First-principles data

Task: estimate the vdW-DF3-opt2 result for RbLiAg2Te2 (P-3m1) (remark: without LO-TO splitting).
Answer: top optical phonon 217 cm-1